DFT results

crystal; symmetry; system; functional; remark; result
monoclinic ZrO₂; -; substitutional Rh impurity at the Zr site (RhZr), charge +2, spin 3/2, about C1 symmetry, nucleus: O with 3 Zr at 2.06 to 2.14 Å, 5.25 Å from the atom with the most spin; PBEsol on HSE06 geometries; a lower, rearranged state exists; "isotropic part of the ¹⁷O hyperfine tensor -1.43 MHz; electron–nuclear dipolar coupling constant T for ¹⁷O (A∥ = A_iso + 2T) -3.48 MHz; net unpaired spin inside the atomic Voronoi polyhedron 0.072 electrons"
monoclinic HfO₂; -; Ta-Sc pair (TaHf–ScHf), charge +1, spin 1/2, about C1 symmetry, nucleus: O with 3 Hf at 2.04 to 2.18 Å, 2.72 Å from the atom with the most spin; HSE; -; "isotropic part of the ¹⁷O hyperfine tensor -10.1 MHz; electron–nuclear dipolar coupling constant T for ¹⁷O (A∥ = A_iso + 2T) -9.19 MHz; net unpaired spin inside the atomic Voronoi polyhedron 0.052 electrons; Ns↑ − Ns↓ in the atom's PAW sphere 0.002 electrons; Np↑ − Np↓ in the atom's PAW sphere 0.047 electrons"
theta-Al₂O₃; -; N-Ga pair (NO–GaAl), charge 0, spin 1/2, on the Al site with 4 O at a mean 1.77 Å and the O site with 3 Al at a mean 1.79 Å, about C1 symmetry, nucleus: O with 3 Al at 1.76 to 1.88 Å, 2.9 Å from the atom with the most spin; HSE; -; "isotropic part of the ¹⁷O hyperfine tensor -4.14 MHz; electron–nuclear dipolar coupling constant T for ¹⁷O (A∥ = A_iso + 2T) -3.79 MHz; oxygen-17 quadrupole coupling constant (QCC) 3.68 MHz; quadrupole asymmetry parameter 0.33; net unpaired spin inside the atomic Voronoi polyhedron 0.021 electrons; Ns↑ − Ns↓ in the atom's PAW sphere 0.001 electrons"
HfZrO₄; Pc, monoclinic; W-C pair (WHf–CO), polar orthorhombic phase, Hf and Zr in alternate (001) planes, charge +1, spin 1/2, on the O site with 2 Hf and 1 Zr at a mean 2.11 Å, about C1 symmetry, nucleus: O with 1 Hf at 2.14 Å, 2 Zr at 2.17 to 2.30 Å, 1 W at 2.18 Å and 1 O at 2.44 Å, 2.59 Å from the atom with the most spin; PBEsol on HSE06 geometries; this charge is never the stable one; "isotropic part of the ¹⁷O hyperfine tensor -24.9 MHz; electron–nuclear dipolar coupling constant T for ¹⁷O (A∥ = A_iso + 2T) -11.0 MHz; oxygen-17 quadrupole coupling constant (QCC) -3.32 MHz; net unpaired spin inside the atomic Voronoi polyhedron 0.074 electrons"
periclase (MgO); -; Ti-Sc pair (TiMg–ScMg), charge +1, spin 1, about C2v symmetry, nucleus: O with 4 Mg at 2.07 to 2.16 Å, 1 Sc at 2.11 Å and 1 Ti at 2.15 Å, 2.15 Å from the atom with the most spin, mean of 2 alike; HSE; -; "isotropic part of the ¹⁷O hyperfine tensor 2.25 MHz; electron–nuclear dipolar coupling constant T for ¹⁷O (A∥ = A_iso + 2T) 1.71 MHz; oxygen-17 quadrupole coupling constant (QCC) 0.74 MHz; quadrupole asymmetry parameter 0.29; net unpaired spin inside the atomic Voronoi polyhedron 0.053 electrons; Ns↑ − Ns↓ in the atom's PAW sphere -0.001 electrons"